LDA gives Lu-substituted GaN in the layered hexagonal phase, kept flat, with Lu at 8.33% cation-site occupancy (in-plane lattice fixed to that of wurtzite (0001) at -3% biaxial strain, one Ga₄₄Lu₄N₄₈ special quasirandom structure) (remark: not checked against measurements) an energy difference from the wurtzite film, E − E_film(wurtzite) of 635.1 meV per formula unit.

PBE0-D3(BJ)//ωB97X-D3(BJ) predicts that the removal of one fluorine atom from an isolated RhF(CO)₂ molecule to leave Rh(CO)₂ (remark: not checked against measurements) has a D_0 of 4.30 eV.

binary-encounter-Bethe (BEB) theory on Hartree-Fock orbitals with an ωB97M-V threshold gives gaseous Bi(NH2)3 (name: triamidobismuth) (remark: not checked against measurements) a total electron-impact ionization cross section at 70 eV of 12.2 Å², a total electron-impact ionization cross section at 100 eV of 11.8 Å², a total electron-impact ionization cross section at 200 eV of 9.30 Å², a total electron-impact ionization cross section at 500 eV of 5.42 Å² and a total electron-impact ionization cross section at 1000 eV of 3.27 Å².

B2GP-PLYP-D3(BJ)//ωB97X-D3(BJ) predicts that gaseous In(C5Me5) (name: (pentamethylcyclopentadienyl)indium) (remark: not checked against measurements; the ion is at best metastable) has an EA_ad of -0.23 eV and a VDE (anion) of 0.15 eV.

r2SCAN+rVV10//rev-vdW-DF2 predicts that SiFCH₃* → CH₃* + SiF* on the Si-terminated (101̄1) surface of hexagonal MoSi₂ (remark: the same calculation in rev-vdW-DF2 missed its lab check) has an activation energy (Ea) relative to the adsorbed reactant state of 1.11 eV.

rev-vdW-DF2 predicts that the reaction SiCl2I* → SiCl2* + I* on Si-terminated C54-TiSi2(111) (remark: this method missed its lab check) has an activation energy (Ea) relative to the adsorbed reactant state of 0.08 eV.

PBEsol ΔSCF on r2SCAN geometries gives a Zr atom (bonded to 8 O at 2.09 to 2.67 Å; bonded to the added O; 3.7 Å into the amorphous ZrO2 from the electrode's outer plane) at interstitial O (1.9 Å into the amorphous ZrO2 from the electrode's outer plane) in a stack of TiN(001)/a-ZrO₂/TiN(001) MIM structure with 5.2 added oxygen atoms per nm² (remark: atoms' shifts narrowly missed their lab check; one small model of the interface; includes a wider rearrangement of the stack) a Zr 3d core-level shift (CLS) referenced to the same atom in the defect-free cell of 0.23 eV, an initial-state part of the defect-induced Zr 3d BE shift (same atom, with vs. without the defect) of 0.28 eV and a final-state component of the Zr 3d CLS vs. the same atom in the defect-free cell of -0.05 eV.

r²SCAN predicts that an O atom (of a hydroxyl; neighbours Ga at 1.89 Å (which has 4 O), In at 2.31 Å (6 O); H at 1.003 Å; 1.0 Å from the defect) at interstitial H (charge -1; as a hydroxyl; nearest metals Ga at 2.3 Å, In at 2.5 Å, Ga at 2.6 Å, In at 2.8 Å and Ga at 2.9 Å) in amorphous 1:2:1 indium-gallium-zinc oxide (remark: such values missed their lab check; a learned potential made the glass; it may ionize in a larger cell; metals trap two of the electrons, and in HSE06 such forms are almost never as stable as charge +1; includes a lasting rearrangement of the glass) has a ¹⁷O quadrupolar coupling constant C_Q of 5.96 MHz and an EFG asymmetry parameter η of 0.37.

ωB97M-V/C-PCM//B3LYP-D4 gives the wet-etch step in which H₃PO₄ in water breaks the Si-N bond of the SiCN cluster model Si(NH₂)₃-NHCH₃ (3 additional explicit H₂O, etchant at 1 mol L⁻¹, alternative pathway (associative) rather than the lowest found) (remark: this method missed its lab check; ωB97M-V's Si-N barriers are far below those from measured etch rates) a largest free energy barrier at 25 °C measured from the reactants or any preceding minimum of 60.0 kJ mol⁻¹.

r2SCAN + a Boltzmann size-effect model gives Re₂C in No. 194 ((0001) single crystal, in-plane transport perpendicular to [112̄0], fully diffuse surface scattering (p = 0)) (remark: not checked against measurements; its bulk resistivity comes from a calculation that missed its lab check) a line resistivity at 295 K (5 nm CD, aspect ratio 1) of 42.4 μΩ-cm, a line resistivity at 295 K (10 nm CD, aspect ratio 1) of 26.6 μΩ-cm and a line resistivity at 295 K (20 nm CD, aspect ratio 1) of 18.5 μΩ-cm.

r²SCAN predicts that an H atom (of a hydroxyl; nearest O at 0.970 and 2.50 Å; its O has Zn at 1.96 Å (which has 4 O), Ga at 2.08 Å (5 O), Zn at 2.31 Å (5 O)) at interstitial H (charge -1; as a hydroxyl; nearest metals Zn at 2.4 Å, Ga at 2.4 Å, Zn at 2.7 Å, In at 3.1 Å and In at 3.3 Å) in amorphous InGaZnO4 (remark: such values missed their lab check, which had only other elements; a learned potential made the glass; metals trap two of the electrons, and in HSE06 such forms are almost never as stable as charge +1; includes a lasting rearrangement of the glass) has a ²H NMR quadrupolar coupling parameter C_Q of 0.292 MHz and an EFG asymmetry parameter η of 0.01.

HSE06 on r2SCAN geometries gives a primary Si recoil in silicon nitride (β-Si₃N₄ structure, PKA coordinated by 4 N, 182-atom supercell, 0 K, recoil direction [0.23 0.03 -0.26 1], 60° from the direction to a bonded neighbor, impact parameter 1.2 Å with the N atom 3.4 Å ahead, single trajectory at a PKA energy of 35.7 eV) (remark: not checked against measurements; run without spin, though a magnetic state lies lower) an excess energy of the relaxed damaged cell over the undamaged cell of 15.72 eV.

HISS + transition-state theory with r2SCAN prefactors gives oxygen vacancy in amorphous In–Zn–O (In:Zn = 1:2) (N = 156 atoms, sample 5) (remark: a learned potential made the glass; not checked against measurements) a log10 of the defect diffusion coefficient in cm²/s at 100 °C, with the Fermi level at the CBM and trapping at charge 0 of -20.6, a log10 of the defect diffusion coefficient in cm²/s at 200 °C, with the Fermi level at the CBM and trapping at charge 0 of -16.3, a log10 of the defect diffusion coefficient in cm²/s at 300 °C, with the Fermi level at the CBM and trapping at charge 0 of -13.5 and a log10 of the defect diffusion coefficient in cm²/s at 400 °C, with the Fermi level at the CBM and trapping at charge 0 of -11.6.

rev-vdW-DF2 predicts that the reaction Rh(hfac)(CO)2* + O* → Rh(hfac)(CO)* + CO2* on Rh(211) (hfac: hexafluoroacetylacetonate) (remark: the saddle is only one stage's, and another may be higher; DFT didn't follow the whole path) has a Rh-C bond length in the transition state (breaking bond) of 1.98 Å, a forming C-O bond distance at the TS of 1.77 Å, a magnitude of the imaginary frequency at the transition state in the rigid-slab approximation of 439 cm-1, a net Bader charge on the adsorbate in the activated complex of -1.62 e and a zero-point vibrational energy correction to the forward reaction barrier of -0.04 eV.

PBEsol ΔSCF on r2SCAN+rVV10 geometries gives an F atom (bonded to Sn; accepting an H bond from O; one of 2 alike) of intact adsorbed SnF4 on α-cristobalite SiO₂(101) surface with 4.9 single silanol groups per nm² (coverage 0.61 × 10¹⁴ cm⁻²) (remark: not checked against measurements) a F 1s core-level shift with respect to Sn-bound F in gaseous SnF₄ of -1.97 eV.

r2SCAN+rVV10 gives the reaction MoO2Cl2 → MoOCl2* + O* at a full inhibitor layer of butanethiol (bound by BuSH → C4H9S* + ½ H2; 5.7 per nm²) on pristine Ru(0001) (A = 1.57 nm² per cell) (remark: the inhibitors move aside, over an unknown barrier) a reacting Mo-O distance at the transition state of 2.34 Å, a reacting Mo-Ru distance at the transition state of 2.56 Å and a reacting O-Ru distance at the transition state of 2.06 Å.

LC-ωPBE-D3(BJ)/SMD//B3LYP-D4 predicts that the aqueous cleavage of the Si-N bond of Si(SiH3)(NH2)2-NHSiH3 (a cluster model of silicon-rich nitride) by F⁻ (3 further explicit waters, etchant at 1 mol/L, associative path) (remark: this method missed its lab check; the vibrations don't confirm a saddle; ωB97M-V's Si-N barriers are far below those from measured etch rates) has a largest free energy barrier at 25 °C measured from the reactants or any preceding minimum of 85.4 kJ mol⁻¹ and a log10(k_Eyring/s⁻¹) per bond at 25 °C with 1 mol/L etchant of -2.2.

r2SCAN with HSE06 band edges gives an Y dopant on a B site (YB) in Al₇BN₈ in No. 8 (alloy with an ordered atomic arrangement) (remark: a further charge may be stable) a most positive thermodynamically stable charge state of 1 e.

rev-vdW-DF2 gives cleavage of hydrogen from surface-bound COOH, with CO₂ and H both staying adsorbed, on Al₃Ta(110) terminated by aluminum (remark: not checked against measurements) a ΔE_rxn (species adsorbed separately) of -0.13 eV.

PBEsol + Landauer transport gives the (30-31) twin boundary in WC-type WC (remark: the same calculation in r2SCAN missed its lab check on pure metals' clean boundaries) an area-specific resistance of 16.2 fΩ m², a 1 − T̄ (T̄ = mean electron transmission probability) of 83.1 % and an area-normalised Landauer conductance, G/A of 0.05120 ×10¹⁵ S/m².

r2SCAN + spin-orbit coupling gives B20 rhodium silicide (remark: not checked against measurements) a squared free-carrier (Drude) plasma energy of 2.00 eV².

transition-state theory on rev-vdW-DF2//r2SCAN+rVV10 gives MoCl5 adsorbed on a full inhibitor layer of isopropanol (bound by iPrOH → C3H7O* + ½ H2; 3.9 per nm²) on pristine Mo(110) (A = 1.54 nm² per cell) (remark: not checked against measurements; the inhibitors move aside, over an unknown barrier; with estimated vibrations) an Arrhenius activation energy Ea,des for desorption of the intact molecule, T = 400 °C of 4.23 eV, a log10 k_des (k_des in s⁻¹) for desorption of the intact molecule at 250 °C of -22.8, a log10 k_des (k_des in s⁻¹) for desorption of the intact molecule at 400 °C of -13.6 and a log10 k_des (k_des in s⁻¹) for desorption of the intact molecule at 550 °C of -7.9.

dielectric-dependent range-separated hybrid r2SCAN predicts that an adatom of Te on free-standing monolayer 2H-WTe2 (remark: a charge is only barely stable) has a favoured charge state q for EF in the middle of the gap of 0.00 e, a maximum stable defect charge q_max of 0.00 e and a minimum stable charge state of -1 e.

r2SCAN+rVV10 predicts that 1,2,4-triazole adsorbed on TiN(111), with a full layer of O in the places of the next N, and H on one O in three (intact molecule, surface coverage 1.08 nm^-2) (remark: not checked against measurements; an idealized termination) has an energy of adsorption, negative when adsorption is favorable of -0.93 eV.